compound, symmetry, case, method, remark, result
"loss of one H atom from adsorbed CHOH to the Ir(100) surface, leaving COH* and H*", -, -, RPBE//rev-vdW-DF2, not checked against measurements, ΔE_r (each adsorbed species calculated separately) -0.51 eV
wurtzite GaN, P63mc, "Re on Ga's site, charge +1, spin 1/2, about Cs symmetry, nucleus: Ga with 4 N at 1.94 to 1.98 Å, 3.28 Å from the atom with the most spin, mean of 2 alike", PBEsol on HSE06 geometries, the isotropic part lacks core polarization, A_iso(⁶⁹Ga) 48.8 MHz; Ga-69 dipolar hyperfine constant A_dip (A∥ = A_iso + 2A_dip) 3.88 MHz